Simulation summary

MACE-MPA-0+D3(BJ) (machine-learned potential) gives Sc4GaN5 (R-3m, rhombohedral) a bulk modulus B_0 of 218 GPa.